Simulation summary

[r2SCAN+rVV10] perovskite SrTiO3 with 1 Bi for Sr and 1 Na for Sr in 8 formula units, lowest arrangement found, stress-free, space group P1 (remark: not checked against measurements; functionals give different space groups): mean bond distance around Sr = 2.707 Å, shortest Sr bond length = 2.537 Å, CN_eff(Sr) = 10.9, maximum deviation of strontium from its ideal crystallographic position = 0.21 Å, mean bond distance around Na = 2.710 Å, shortest Na bond length = 2.516 Å
[r2SCAN on r2SCAN+rVV10 geometries] (101)-oriented α-cristobalite SiO2 with 4.9 × 10¹⁴ surface F atoms/cm², C atom (bonded to 2 H, N and C; C-N 1.49 Å, C-C 1.52 Å) of intact adsorbed Hf(NEtMe)4, coverage 0.61 per nm²: ground-state QTAIM charge of C = 0.27 e, Bader charge on core-ionised C, counting the hole's positive charge = -0.77 e, adsorbate Bader electron gain in the core-hole state (overstates charge transfer) = 0.10
[LDA] polar orthorhombic HfO2 (space group Pca2_1) with 3.12% of the cations replaced by La and 3.12% by P, stress-free, one quasi-random Hf30LaPO64 cell, uniform polarization reversal with the polar and spacer layers swapping roles (remark: not checked against measurements): energy of the polarization-reversed state with respect to the starting state, for a fixed dopant arrangement = 6.9 meV per formula unit, ½ΔP on switching, c-axis component = 49.3 μC cm⁻²
[HSE06 (partly with r2SCAN force constants) + T-matrix] bixbyite In2O3 (Ia-3), As_O defect, charge +3, As relaxed off the site, like an interstitial beside a vacancy (remark: not checked against measurements; the defect's scattering is probably a little low; a charged defect's resonance can depend on the cell's size): ν_res, lowest resonant scattering frequency of phonons, sharp or broad, from phase shifts = 1.7 THz
[r2SCAN on HSE06 geometries] cubic Y2O3, Zr_Y-Ca_Y pair, charge -1, spin 1/2, on the Y site with 6 O at a mean 2.28 Å and the Y site with 6 O at a mean 2.28 Å, about C1 symmetry, nucleus: Y with 6 O at 2.27 to 2.33 Å, 3.82 Å from the atom with the most spin (remark: hardly checked against measurements for such a metal; the orbital term is left out, and may be large; the isotropic part lacks core polarization): isotropic hyperfine constant a of yttrium-89 = -16.1 MHz, anisotropic ⁸⁹Y hyperfine parameter b (A∥ = a + 2b) = -1.13 MHz
[DD-PBE0 on HSE06 geometries] monoclinic ZrO2 (P21/c), Ge on Zr's site next to interstitial O, charge +1, spin 1/2, about C1 symmetry, nucleus: O with 1 O at 1.32 Å and 2 Zr at 2.21 to 2.84 Å, part of the defect and with the most spin (remark: the sign means little, as η is near 1): ¹⁷O quadrupole coupling constant = -14.4 MHz
[r2SCAN+rVV10] T-phase (P42/nmc) Hf0.5Zr0.5O2 (101) film with 6 layers of metal ions and vacuum on both sides, indexed on a 3.6 × 3.6 × 5.2 Å cell, Hf and Zr in alternate planes, with 2 H2O taken up on each face, doped with 2 Gd for Hf and 1 O vacancy per 45 Å² cell, dopants in the middle layers (remark: not checked against measurements; sensitive to the arrangement of H; the k-mesh can miss a band edge; 4f levels left out): IE on the side of the slab with the higher vacuum level before doping = 6.89 eV, ionisation energy at the face with the lower vacuum level before doping = 6.32 eV, χ at the face whose vacuum level was higher before doping = 2.73 eV, electron affinity of the surface that had the lower vacuum level before doping = 2.16 eV, calculated E_gap (counting any surface states) = 4.16 eV
[ωB97M-V//ωB97X-D3(BJ)] the gas-phase protolysis Ir(acac)(CO)2 + HBr → IrBr(CO)2 + Hacac, Hacac: acetylacetone (enol), acac: acetylacetonate (remark: this method missed its lab check on transition metals' reaction enthalpies): ΔH of reaction at 298 K = 72.7 kJ mol⁻¹, Gibbs free energy of reaction at 100 °C and 1 bar = 50.9 kJ mol⁻¹, Gibbs free energy of reaction at 200 °C and 1 bar = 45.0 kJ mol⁻¹, Gibbs free energy of reaction at 300 °C and 1 bar = 39.3 kJ mol⁻¹, Gibbs free energy of reaction at 400 °C and 1 bar = 33.7 kJ mol⁻¹